Computed values

formula	symmetry	functional	result
SrPbMnCl6	P-31c	r2SCAN+U+rVV10	modulus of the chlorine nuclear quadrupole coupling e²Qq/h 14.8 MHz; maximum chlorine nuclear quadrupole resonance (NQR) frequency 8.08 MHz
Zr4AuInN2	P-6m2	r2SCAN	modulus of the nitrogen nuclear quadrupole coupling e²Qq/h 0.234 MHz; maximum nitrogen nuclear quadrupole resonance (NQR) frequency 0.176 MHz
Li2LaPuO2Se2	P4mm	r2SCAN	modulus of the lanthanum nuclear quadrupole coupling e²Qq/h 42.1 MHz; maximum lanthanum nuclear quadrupole resonance (NQR) frequency 8.98 MHz; EFG tensor eigenvalue Vzz for O -1.44 ×10²¹ V/m²; (Vxx − Vyy)/Vzz at the O site 0.68; modulus of the oxygen nuclear quadrupole coupling e²Qq/h 0.889 MHz; maximum oxygen nuclear quadrupole resonance (NQR) frequency 0.248 MHz
CsV3O6(SeO3)2	P63	r2SCAN	modulus of the vanadium nuclear quadrupole coupling e²Qq/h 8.07 MHz; maximum vanadium nuclear quadrupole resonance (NQR) frequency 1.66 MHz
NaFe3(SO4)2(OH)6	C2	r2SCAN+U	modulus of the sulfur nuclear quadrupole coupling e²Qq/h 2.59 MHz; maximum sulfur nuclear quadrupole resonance (NQR) frequency 1.30 MHz
Ca2MgNi2	Immm	r2SCAN	modulus of the magnesium nuclear quadrupole coupling e²Qq/h 9.48 MHz; maximum magnesium nuclear quadrupole resonance (NQR) frequency 2.70 MHz; EFG tensor eigenvalue Vzz for Ni 1.08 ×10²¹ V/m²; (Vxx − Vyy)/Vzz at the Ni site 0.56; modulus of the nickel nuclear quadrupole coupling e²Qq/h 4.23 MHz; maximum nickel nuclear quadrupole resonance (NQR) frequency 2.22 MHz
Ti2InC	P63/mmc	r2SCAN	modulus of the indium nuclear quadrupole coupling e²Qq/h 448 MHz; maximum indium nuclear quadrupole resonance (NQR) frequency 74.6 MHz; EFG tensor eigenvalue Vzz for C 0.22 ×10²¹ V/m²; (Vxx − Vyy)/Vzz at the C site 0.00
Pd7CuSb2	I4/mmm	r2SCAN	modulus of the antimony nuclear quadrupole coupling e²Qq/h 112 MHz; maximum antimony nuclear quadrupole resonance (NQR) frequency 33.6 MHz
BaAlH5	Pna21	r2SCAN	modulus of the aluminum nuclear quadrupole coupling e²Qq/h 5.76 MHz; maximum aluminum nuclear quadrupole resonance (NQR) frequency 1.71 MHz
Sr2NiCuSn4	Amm2	r2SCAN	modulus of the copper nuclear quadrupole coupling e²Qq/h 4.57 MHz; maximum copper nuclear quadrupole resonance (NQR) frequency 2.49 MHz
Pt5InAs	P4/mmm	r2SCAN	modulus of the arsenic nuclear quadrupole coupling e²Qq/h 19.0 MHz; maximum arsenic nuclear quadrupole resonance (NQR) frequency 9.50 MHz
TaVGe	P4/nmm	r2SCAN	modulus of the vanadium nuclear quadrupole coupling e²Qq/h 2.35 MHz; maximum vanadium nuclear quadrupole resonance (NQR) frequency 0.504 MHz; EFG tensor eigenvalue Vzz for Ge -1.51 ×10²¹ V/m²; (Vxx − Vyy)/Vzz at the Ge site 0.00; modulus of the germanium nuclear quadrupole coupling e²Qq/h 7.14 MHz; maximum germanium nuclear quadrupole resonance (NQR) frequency 1.19 MHz
NiAuO2	P63/mmc	r2SCAN+U	modulus of the oxygen nuclear quadrupole coupling e²Qq/h 3.82 MHz; maximum oxygen nuclear quadrupole resonance (NQR) frequency 1.15 MHz
Na2ScInSi4O12	C2	r2SCAN	modulus of the indium nuclear quadrupole coupling e²Qq/h 37.4 MHz; maximum indium nuclear quadrupole resonance (NQR) frequency 6.07 MHz
KZr(HPO4)(PO4)	P2/c	r2SCAN	modulus of the hydrogen nuclear quadrupole coupling e²Qq/h 0.115 MHz; maximum hydrogen nuclear quadrupole resonance (NQR) frequency 0.090 MHz
BaAl2	P6/mmm	r2SCAN	modulus of the aluminum nuclear quadrupole coupling e²Qq/h 6.58 MHz; maximum aluminum nuclear quadrupole resonance (NQR) frequency 1.97 MHz